{"compound": "reactant complex (RC) for the ligand-exchange reaction CuI + SiH₂Cl₂ → CuH + SiHCl₂I in the gas phase", "system": "S = 0", "method": "ωB97X-D3(BJ)", "scissile Cu–I bond distance [Å]": 2.37, "Mayer bond order of the Cu–I bond broken in the reaction": 1.03, "scissile Si–H bond distance [Å]": 1.47, "Mayer bond order of the Si–H bond broken in the reaction": 0.95, "separation of the copper and hydrogen atoms between which the reaction forms a bond [Å]": 3.03, "Mayer bond order of the new Cu–H bond made by the reaction": 0.00}